When V10NiPt (space group P-1) is calculated with r2SCAN meta-GGA (remark: doubtful: the cell and its end members may not have kept one structure), the energy of mixing from V5Pt and V5Ni in the C2/m structure is -1.966 meV/atom.